Computed values

Task: estimate the r²SCAN result for Y2PdCu4Ga3 (P-4m2).
Answer: plasma energy 4.88 eV, root-mean-square Fermi velocity 5.18 ×10⁵ m/s, ρ_0λ product 11.7 ×10⁻¹⁶ Ω m², ω_p,min 3.26 eV, maximum plasma frequency 5.52 eV and product of resistivity and electron mean free path along the most favourable axis 9.23 ×10⁻¹⁶ Ω m²

Task: estimate the r²SCAN result for the calcium yttrium palladium phosphide CaYPd₅P₂ (P4/mmm).
Answer: nearest-neighbour spacing d(P–P) 2.22 Å, shortest Pd–P bond length 2.38 Å, shortest Ca–Pd bond length 2.93 Å and shortest Y–Pd bond length 3.07 Å

Q: What does r²SCAN give for Ta2Co2In (P4/mbm)?
A: The ρ × λ (worst axis) is 58.5 ×10⁻¹⁶ Ω m².

Task: estimate the r²SCAN result for BaTaTeO6 (P-31c).
Answer: theoretical electronic band gap 0.00 eV

Task: estimate the r²SCAN result for Nb6CoAs2 (P-62m).
Answer: ε_2 at 3 eV excluding the intraband (Drude) term 18 and ε_2 at 5 eV excluding the intraband (Drude) term 13

Task: estimate the r2SCAN shifted to the HSE06 gap + spin-orbit coupling result for CdBaPoO (P6₃mc).
Answer: theoretical energy difference ΔE (absorption onset minus band gap) 0.05 eV, direct absorption onset at α = 10 μm⁻¹ 2.88 eV, absorption coefficient at 589 nm from direct transitions 7.1 per μm and limiting efficiency of a 0.5-micrometre-thick solar cell based on the direct absorption spectrum 27.2 %

Q: What does r²SCAN give for the yttrium hafnium nitride Y₂Hf₂N₃ (C2/m)?
A: The Y 4d contribution to N(E_F) in states per eV per Y atom is 0.38, the Hf 5d contribution to N(E_F) in states per eV per Hf atom is 0.51 and the N 2p contribution to N(E_F) in states per eV per N atom is 0.050.

Q: What does r²SCAN give for intermetallic Sr₂Pt₃ (Immm) (remark: metallic, and in good metals electrons carry most of the heat)?
A: The B/G ratio is 2.51, the compressional wave velocity is 3.61 km s⁻¹, the shear wave velocity is 1.84 km s⁻¹, the average speed of sound is 2.06 km s⁻¹, the θ_D is 216 K and the minimum lattice thermal conductivity κ_min is 0.50 W m-1 K-1.